Computed values

Ga4ZnMn5 (101) (P4/mmm, #123), film thickness 7.9 Å / r²SCAN / specific surface energy 1.5 J m⁻²
Ni3Ti3Ge2Si (10-10) (P-62m, #189), film thickness 5.3 Å / LDA (remark: doubtful: it includes the strain energy of another functional's geometry) / specific surface energy 2.7 J m⁻²
NbMo4 (Fmmm), (010) surface, 9.0 Å film / r²SCAN / specific surface energy 2.9 J m⁻²
Cu3Ni (100) (I4/mmm, #139), film thickness 8.9 Å / WC (remark: doubtful: it includes the strain energy of another functional's geometry) / specific surface energy 2.3 J m⁻²
SnAg3La4 (100) (I4/mmm, #139), film thickness 13.5 Å / HSE06 (remark: doubtful: it includes the strain energy of another functional's geometry) / specific surface energy 0.8 J m⁻²
Zn2Zr4S (100) (C2/m, #12), film thickness 13.3 Å / PET-OMat-S (machine-learned potential) / specific surface energy 1.6 J m⁻²
Sc2Se3 (scandium sesquiselenide) (P2_1/m, #11), (010) surface plane, film thickness 3.8 Å / mBEEF (remark: doubtful: it includes the strain energy of another functional's geometry) / specific surface energy 0.4 J m⁻²
TiPt8 (I4/mmm), (100) surface, 16.6 Å film / HSE06 (remark: doubtful: it includes the strain energy of another functional's geometry) / specific surface energy 2.3 J m⁻²
BaB6 (barium boride) (Pm-3m, #221), (110) surface plane, film thickness 9.0 Å / PBEsol / specific surface energy 2.8 J m⁻²
ZrTaCSn (P-3m1), (11-20) surface, 8.2 Å film / HSE12s (remark: doubtful: it includes the strain energy of another functional's geometry) / specific surface energy 2.1 J m⁻²
Ni4PdFe (100) (C2/m, #12), film thickness 7.5 Å / EAM (force field) / specific surface energy 1.9 J m⁻²
Cd2OSe (Cmc21), (100) surface, 7.5 Å film / LDA (remark: doubtful: it includes the strain energy of another functional's geometry) / specific surface energy 0.6 J m⁻²
CrNbSi (10-10) (P-62m, #189), film thickness 11.4 Å / HSE06 (remark: doubtful: it includes the strain energy of another functional's geometry) / specific surface energy 2.0 J m⁻²
Y3PtPd2Sn3 (P-62m), (10-10) surface, 19.3 Å film / PBEsol / specific surface energy 1.4 J m⁻²
SnPb4SSe4 (100) (I4/m, #87), film thickness 19.1 Å / LDA (remark: doubtful: it includes the strain energy of another functional's geometry) / specific surface energy 0.4 J m⁻²
Cu2CoZr (100) (I4/mmm, #139), film thickness 3.6 Å / EAM (force field) / specific surface energy 2.2 J m⁻²
Zn5Cu4Rh (101) (P4/mmm, #123), film thickness 8.7 Å / PET-MAD-S 1.6 (machine-learned potential) / specific surface energy 1.7 J m⁻²
Tl2FrCl3 (100) (I4/mmm, #139), film thickness 7.0 Å / r²SCAN / specific surface energy 0.2 J m⁻²
GeC (germanium carbide) (P-6m2, #187), (11-20) surface plane, film thickness 6.4 Å / SG4 (remark: doubtful: it includes the strain energy of another functional's geometry) / specific surface energy 1.9 J m⁻²
FeCoNi2 (P-3m1), (11-20) surface, 6.2 Å film / HSE06 (remark: doubtful: it includes the strain energy of another functional's geometry) / specific surface energy 1.6 J m⁻²
Cu5Pt2Ge (100) (Pbam, #55), film thickness 5.2 Å / r²SCAN / specific surface energy 1.6 J m⁻²
OsCsNO3 (010) (Pnma, #62), film thickness 3.6 Å / MACE-MPA-0 (machine-learned potential) / specific surface energy 0.2 J m⁻²
Zn2HgSSe2 (010) (Cm, #8), film thickness 6.0 Å / SCAN+rVV10 (remark: doubtful: it includes the strain energy of another functional's geometry) / specific surface energy 0.5 J m⁻²
Zn2Ir3Fe (010) (Cmmm, #65), film thickness 6.3 Å / PET-OMat-S (machine-learned potential) / specific surface energy 2.1 J m⁻²
Zr2Ni3CuGa2 (P3m1), (11-20) surface, 10.2 Å film / HSE06 (remark: doubtful: it includes the strain energy of another functional's geometry) / specific surface energy 2.0 J m⁻²
Al2GaMg2 (001) (P2/m, #10), film thickness 13.8 Å / rMS-RPBEl (remark: doubtful: it includes the strain energy of another functional's geometry) / specific surface energy 0.9 J m⁻²
CaMg5As4 (P-3m1), (11-20) surface, 6.4 Å film / r²SCAN / specific surface energy 0.9 J m⁻²
La6P5S (010) (C2/m, #12), film thickness 6.3 Å / r²SCAN / specific surface energy 1.5 J m⁻²
Sn6Au3Ni2Pd (10-10) (P-3m1, #164), film thickness 10.7 Å / PBEsol / specific surface energy 1.0 J m⁻²
ZnRu2W (110) (Fm-3m, #225), film thickness 8.6 Å / vdW-DF3-opt1 (remark: doubtful: it includes the strain energy of another functional's geometry) / specific surface energy 2.8 J m⁻²
AlPt2Ti (110) (P4/mmm, #123), film thickness 6.0 Å / PET-OMat-S (machine-learned potential) / specific surface energy 1.7 J m⁻²
Pd12W (001) (Im-3, #204), film thickness 11.0 Å / r²SCAN / specific surface energy 1.8 J m⁻²